Crystal  Space group  System  Method  Remark  Result
rhombohedral Ba₂PI  R3m  -  DFT-r2SCAN  -  volume per atom 41 Å3/atom
tetragonal LaAg₂Al₂  I4/mmm  -  DFT (LDA)  -  volume per atom 20 Å3/atom
cubic CoGaGe  F4̄3m  -  rSCAN  -  formation energy per atom -0.1 eV atom⁻¹
monoclinic ordered La₃As₁.₅P₀.₅  Cm  uniaxial strain ε = +1% along [100]  HISS  -  volume per atom 34 Å3/atom
monoclinic Mg₂ZnCd₂S₂Te₃  Cm  -  DFT (LDA)  doubtful: it includes the strain energy of another functional's geometry  formation energy per atom -0.7 eV atom⁻¹
NaCl-type strontia  -  external pressure of 16 GPa  DFT-r2SCAN  doubtful  hole eff. mass (directional harmonic avg.) 0.962 m_e
trigonal GaAl₃AsSb₃  P3m1  -  PET-OMAD-S (machine-learned potential)  -  Hill shear modulus 28.57 GPa; isotropic Young's modulus in the Voigt–Reuss–Hill (VRH) scheme 72.62 GPa; single-crystal elastic constant C11 91.22 GPa; single-crystal elastic constant C12 36.49 GPa; single-crystal elastic constant C13 26.93 GPa; single-crystal elastic constant C33 113.1 GPa
orthorhombic Nb₂Pd₂LiAg  Amm2  in the Zr₂Pd₂LiAg lattice  DFT-r2SCAN  -  density of states N(E) averaged over approximately EF ± 0.2 eV 0.738 states/eV per atom
cubic Hf₂PdGa  Fm3̄m  -  DFT (LDA)  -  volume per atom 17 Å3/atom
monoclinic TaMoPd₁₀  C2/m  -  DFT-HSE06  -  volume per atom 15 Å3/atom
tetragonal Cd₄SSeTe₂  I4̄2m  -  PET-MAD-S 1.6 (machine-learned potential)  -  formation energy per atom -0.7 eV atom⁻¹
hcp ruthenium metal  -  uniaxial strain ε = +1.5% along [0001]  MACE-MPA-0 (machine-learned potential)  without LO-TO splitting  highest-frequency Γ mode without LO–TO splitting 177 1/cm
Si2SeS3  P21  -  MACE-MPA-0+D3(BJ) (machine-learned potential)  -  formation energy per atom -0.7 eV atom⁻¹
triclinic CuC₂NH₂I  P1̄  -  PET-MAD-S 1.6+D3(BJ) (machine-learned potential)  -  Hill shear modulus 8.23 GPa; isotropic Young's modulus in the Voigt–Reuss–Hill (VRH) scheme 21.58 GPa; ω_max(Γ) of the simulation cell 3163 1/cm; Poisson's ratio (Hill) 0.311
cubic CdLaYAl  F4̄3m  -  DFT-r2SCAN  -  density of states N(E) averaged over approximately EF ± 0.2 eV 0.709 states/eV per atom; mean carrier speed at the Fermi energy 3.428 10⁵ m/s; free-carrier plasma energy averaged over all directions 3.165 eV; product of resistivity and electron mean free path, averaged over directions 20.84 10⁻¹⁶ Ω m²
monoclinic CoGe₂I₆  C2/m  -  r2SCAN+rVV10  -  avg. NN distance at the Ge site (6 neighbors) 2.982 Å
Sc2HfSe4  Cmmm  -  DFT-PBEsol  -  Debye temperature ΘD from the average sound velocity 315.9 K
trigonal Ti₃MoAl₂  P3̄m1  -  MS-PBEl  -  volume per atom 16 Å3/atom
rhombohedral B₃AlNSb₃  R3m  -  PET-OMAD-S (machine-learned potential)  -  formation energy per atom 0.6 eV atom⁻¹
rhombohedral ZrSn₂Se₆  R3̄  -  r2SCAN+D3(BJ)  -  Hill shear modulus 16.90 GPa; isotropic Young's modulus in the Voigt–Reuss–Hill (VRH) scheme 42.75 GPa; single-crystal elastic constant C11 95.85 GPa; single-crystal elastic constant C12 31.86 GPa; single-crystal elastic constant C13 10.99 GPa
monoclinic Na₂YScSe₄  P2/m  -  r2SCAN+D3(BJ)  -  average electronic part of the relative permittivity 5.810; static refractive index n(0) averaged over directions 2.410
tetragonal Rb₂CaMgSb₂  P4̄m2  -  AK13  -  electron band mass 0.39 m_e
orthorhombic BaPb₃Se₄  Cmmm  -  DFT-HSE06  -  calculated VBM–CBM gap 1.3 eV
orthorhombic Ge₂N₂O  Cmc2₁  -  DFT-r2SCAN  -  longest N–X distance (X = first-shell neighbor) 1.832 Å
orthorhombic TiMo₂Ga₉  Fmmm  -  DFT-r2SCAN  -  formation energy per atom -0.2 eV atom⁻¹
tetragonal NbV₂Rh₃  P4/mmm  -  OFR2  -  density of states N(E) averaged over approximately EF ± 0.2 eV 1.024 states/eV per atom
rhombohedral Sr₂PCl  R3̄m  -  HSE06@PBE  -  calculated VBM–CBM gap 2.2 eV
hexagonal Ba₃As₂Sb  P6̄2m  -  r2SCAN+D3(BJ)  -  electron band mass 0.28 m_e
rhombohedral Ag₂Cu₃  R3̄m  -  DFT-HSE06  doubtful: it includes the strain energy of another functional's geometry  formation energy per atom 0.2 eV atom⁻¹
monoclinic AlNbO4  C2/m  -2% biaxial strain in the (001) plane  r2SCAN+D3(BJ)-ATM  -  average electronic part of the relative permittivity 3.884; static refractive index n(0) averaged over directions 1.971
orthorhombic TaNb₂Au₆In₃  Cmmm  -  DFT-PBEsol  -  incompressibility 143 GPa
monoclinic Ag₂AuTeSe₃Br  Cm  -  PET-OMat-S (machine-learned potential)  -  formation energy per atom -0.1 eV atom⁻¹